Calculated properties

| Formula | Symmetry | System | Method | Remark | Result |
|---|---|---|---|---|---|
| Zr2Sn2S4Se3Te | P3m1, No. 156 | superlattice with a 2 + 2 repeat | rev-vdW-DF2 | - | density of states N(E) averaged over approximately EF ± 0.4 eV 0.244 states/eV per atom |
| Hf2Zn | I4/mmm | - | DFT-PBEsol | - | cell volume per atom 19.1 Å3/atom |
| TiBrClI2 | Cmmm, No. 65 | superlattice with a 1 + 1 repeat | r²SCAN+D3(BJ) | - | cell volume per atom 31.2 Å3/atom |
| CsKCAs2 | C2/m, No. 12 | superlattice with a 2 + 2 repeat | DFT (LDA) | doubtful: it includes the strain energy of another functional's geometry | ΔHf 0.12 eV/atom |